Computed values

DFT-r2SCAN predicts that Sc3GaO [Pmmm, #47] has a volumetric mass density of 4.363 g/cm³, a nearest-neighbor distance averaged over all atoms of 2.345 Å, an a-axis lattice constant of 3.297 Å, a cell length b of 4.211 Å, a lattice constant c of 6.047 Å and an avg. NN distance at the Ga site (12 neighbors) of 3.097 Å.
DFT-r2SCAN predicts that Ni5Ag [P4/mmm, #123] has a volumetric mass density of 9.519 g/cm³, a nearest-neighbor distance averaged over all atoms of 2.454 Å, an a-axis lattice constant of 2.564 Å, a lattice constant c of 10.65 Å and an avg. NN distance at the Ag site (12 neighbors) of 2.681 Å.
DFT-r2SCAN gives ZrPtZn2 [F-43m] a volumetric mass density of 10.73 g/cm³, a nearest-neighbor distance averaged over all atoms of 2.757 Å, an a-axis lattice constant of 6.368 Å and an avg. NN distance at the Pt site (8 neighbors) of 2.757 Å.
DFT-HSE06 predicts that ZnIn4P4S [R3m, #160] has a volumetric mass density of 4.569 g/cm³, a nearest-neighbor distance averaged over all atoms of 2.488 Å, an a-axis lattice constant of 4.130 Å, a lattice constant c of 50.25 Å and an avg. NN distance at the In site (4 neighbors) of 2.538 Å.
DFT-r2SCAN predicts that TaNb5Ru2 [I4/mmm, #139] has a volumetric mass density of 10.43 g/cm³, a nearest-neighbor distance averaged over all atoms of 2.785 Å, an a-axis lattice constant of 4.553 Å, a lattice constant c of 13.02 Å, an average bond length from Ta to its 8 closest atoms of 2.822 Å and an average bond length from Nb to its 8 closest atoms of 2.803 Å.
DFT-r2SCAN gives BaCuNiGa [R3m, #160] a volumetric mass density of 6.239 g/cm³, a nearest-neighbor distance averaged over all atoms of 2.612 Å, an a-axis lattice constant of 4.218 Å, a lattice constant c of 17.06 Å and an avg. NN distance at the Cu site (6 neighbors) of 2.457 Å.
DFT-r2SCAN gives Au2CaSiTe4 [I-42m, #121] a volumetric mass density of 6.249 g/cm³, a nearest-neighbor distance averaged over all atoms of 2.658 Å, an a-axis lattice constant of 6.713 Å, a lattice constant c of 11.47 Å and an avg. NN distance at the Ca site (4 neighbors) of 3.095 Å.
DFT-r2SCAN gives NaIn2SbTe2 [I-4m2, #119] a volumetric mass density of 4.644 g/cm³, a nearest-neighbor distance averaged over all atoms of 2.867 Å, an a-axis lattice constant of 4.599 Å, a lattice constant c of 21.29 Å and an avg. NN distance at the Na site (4 neighbors) of 3.065 Å.